## thermal ALD of HfSi onto the Si-terminated HfSi(210) substrate (b < c < a axis convention) with a HfF4 → SiHCl3 → H2 cycle, doses: 10 Pa for 2 s then 100 Pa for 10 s then 100 Pa for 10 s, with 5 s purges
a mean-field microkinetic model on RPBE//rev-vdW-DF2 (worse than guessing on published processes) results
remark: this model missed its lab check; some by-products' volatility is assumed; no growth of HfSi; that may be false, as this functional puts deposition too far uphill
net Hf growth per cycle (400 °C): 0.00 atoms/nm²
net Si growth per cycle (400 °C): 0.00 atoms/nm²